First-principles data

When the step running along the [-12-10] direction on the (10-10) facet of Co (#194) (one-layer step derived from non-reconstructed vicinal (40-41), 15.8 Å terraces capped by a narrowly spaced plane pair, second most energetically favorable edge termination at the PBEsol level, its lowest-coordination site being Co with 6 nearest neighbors) is calculated with LDA on rescaled PBEsol geometries (remark: the same calculation in r2SCAN+rVV10 missed its lab check), the step formation energy E_step per unit cell along the step is 733 meV and the step energy per unit length is 301.7 meV/Å.